First-principles data

magnesium ruthenium oxide MgRu₂O₆ (space group P4₂/mnm), (110) surface plane by r²SCAN → work function φ 6.61 eV
samarium nickel antimonide SmNiSb₂ (space group P4/nmm), (102) surface plane, no spin by r²SCAN → work function φ 4.36 eV
Zr-Ni-Ir compound ZrNiIr (space group P6₃/mmc), (21-30) surface plane, no spin by r²SCAN → work function φ 3.94 eV
Ca-Cu-Ga compound CaCuGa₄ (space group Cmcm), (100) surface plane by r²SCAN → work function φ 4.04 eV
Pd-Ag-Bi compound Pd₂AgBi (space group Fm-3m), (110) surface plane by r²SCAN → work function φ 4.50 eV
Cs-Ag-Zn compound Cs₂AgZn₂ (space group R-3m), (0001) surface plane by r²SCAN → work function φ 2.31 eV
(0001)-oriented Ge₂Te₃ surface (space group P-3m1) by r2SCAN+rVV10 → work function φ 4.94 eV
Li-Mg-Pb compound LiMg₃Pb₂ (space group Pn-3m), (111) surface plane by r²SCAN → work function φ 4.01 eV
(011)-oriented B19 IrW surface by r²SCAN → work function φ 4.74 eV
lanthanum copper oxide La₄Cu₂O (space group I4/mmm), (213) surface plane by r2SCAN+rVV10 → work function φ 2.78 eV
Fe-Rh compound Fe₃Rh (space group P4/mmm), (112) surface plane by r²SCAN → work function φ 4.22 eV
strontium niobium oxide Sr₂NbO₄ (space group I4/mmm), (001) surface plane by r²SCAN → work function φ 2.21 eV